Calculated properties

Calculations on AlHMe2 adsorbed on Ir(111), with a quarter layer of O in fcc hollows (2×2) (coverage 0.98 per nm², reacted: split into AlCH3 (on Ir and O), H (on Ir) and CH3 (on O), 1 Al-H and 1 Al-C bonds opened) with vdW-DF2 yield a shortest bond from adsorbate H to surface Ir of 1.65 Å.